DFT results

mBEEF run on Ti2RuB2 (P4/mbm), (100) surface, 8.7 Å film (remark: doubtful: it includes the strain energy of another functional's geometry) finished: γ_surf = 3.66 J m⁻²